DFT (PBE) predicts that monoclinic ordered Sc0.5Al0.5N in C2 has an average volume per atom of 10 Å³/atom. r2SCAN meta-GGA gives orthorhombic W6Ir5Pt in Pmm2 (at 10 GPa) an average DOS within approximately ±0.4 eV of the Fermi level of 0.524 states/eV per atom.